[rVV10] Bi4As2S3 (space group P-3m1, trigonal), Se_{S} center (3-fold site), 1 in 12: calculated width of the largest electronic gap close to E_F = 0.402 eV, calculated highest occupied to lowest unoccupied eigenvalue gap = 0.402 eV
[PBEsol] Ag4PdCa5 (101) (space group P4/mmm, tetragonal), 10.6 Å film: γ_surf = 0.85 J/m^2
[r²SCAN] Rh2Ru2Mn2SiGe (space group P-4m2, tetragonal) (remark: doubtful: it includes the strain energy of another functional's geometry): ΔE_mix vs. F-43m MnRuRhGe and F-43m MnRuRhSi = 0.576 meV atom⁻¹
[HISS] ordered ZnSe0.2Te0.8 (100) (space group I-4m2, tetragonal), 6.4 Å film: calculated minimum direct band gap = 2.707 eV
[vdW-DF3-opt2] trirutile magnesium tantalate, Sn_{Ta} center, 1 in 8 (remark: doubtful: it includes the strain energy of another functional's geometry): energy of substitution = 6.72 eV
[r²SCAN] In2Ba4O (space group P21/m, monoclinic), neutral V_{O} center, 28-atom cell: near-Fermi-level density of states (DOS, window half-width ≈ 0.4 eV) = 0.793 states/eV per atom
[HSE06] CuLaCa2 (space group P4mm, tetragonal): near-Fermi-level density of states (DOS, window half-width ≈ 0.2 eV) = 0.994 states/eV per atom, average Fermi velocity = 2.917 10⁵ m/s
[PBEsol] CuY2La (110) (space group P4/mmm, tetragonal), 4.9 Å film: electron work function = 3.12 eV
[r²SCAN] Al3IrHf3Si2 (10-10) (space group P-62m, hexagonal), 17.0 Å film: γ_surf = 1.58 J/m^2
[r2SCAN+rVV10] karrooite (magnesium dititanate) (space group Cmcm, orthorhombic), Ca_{Ti} center, 1 in 12 (remark: doubtful: it includes the strain energy of another functional's geometry): energy of substitution = 6.64 eV
[N12] In4Ni2MgCa (010) (space group Amm2, orthorhombic), 4.2 Å film: calculated energy band gap = 0.00 eV
[optB88-vdW] Zr6VGa2 (space group P-62m), (10-10) surface, 6.5 Å film (remark: doubtful: it includes the strain energy of another functional's geometry): γ_surf = 1.83 J/m^2
[PBEsol] HfCa2O4 (100) (space group Pbam, orthorhombic), 8.5 Å film: electron affinity (EA) = 3.26 eV
[MS0] ZrAsS (100) (space group Immm, orthorhombic), 5.4 Å film: electron work function = 3.46 eV
[HSE03] Pt2BaSb2 (110) (space group C2/m, monoclinic), 14.3 Å film (remark: doubtful: it includes the strain energy of another functional's geometry): γ_surf = 0.58 J/m^2
[r2SCAN+D3(BJ)] MoTaS3Se (space group Cm, monoclinic): unit cell dimension a = 5.688 Å, lattice parameter b = 3.283 Å, unit-cell edge length c = 12.43 Å, ρ = 6.544 g/cm3, mean nearest-neighbour distance = 2.455 Å, average distance d_avg from Ta to the 6 nearest atoms = 2.457 Å
[r²SCAN] NiPd3Ge4 (space group Pm, monoclinic), Sn_{Ge} center (next to 2 Ge, 2 Ni and 4 Pd), 1 in 16: near-Fermi-level density of states (DOS, window half-width ≈ 0.4 eV) = 0.287 states/eV per atom
[HISS] Pd5Fe2 (001) (space group C2/c, monoclinic), 7.0 Å film (remark: doubtful: it includes the strain energy of another functional's geometry): γ_surf = 1.58 J/m^2
[HSE06] Al2TeSe4 (space group I4/m, tetragonal): calculated minimum direct band gap = 2.716 eV
[HSE06] Li10Ga2SeS7 (space group Pm), far pair: minimum distance between the two selenium atoms = 6.290 Å
[LDA] CdMg2S2Se (010) (space group Cmc21, orthorhombic), 10.7 Å film: electron affinity (EA) = 4.12 eV
[mBEEF] InNiY (space group P31m, trigonal), Hf_{Y} center, 1 in 9 (remark: doubtful: it includes the strain energy of another functional's geometry): energy of substitution = 0.56 eV
[HISS] wolframite-type magnesium tungsten oxide (space group P2/c, monoclinic), Y_{Mg} center, 1 in 4: calculated width of the largest electronic gap close to E_F = 3.658 eV, calculated highest occupied to lowest unoccupied eigenvalue gap = 1.906 eV, total spin magnetic moment of the cell = 1 μ_B [experiment: undoped MgWO4 (wolframite, P2/c): band gap 4.06 eV (direct, optical absorption)]
[MS-PBEl] NiMg2Si (11-20) (space group P63/mmc, hexagonal), 10.2 Å film (remark: doubtful): near-Fermi-level density of states (DOS, window half-width ≈ 0.2 eV) = 0.269 states/eV per atom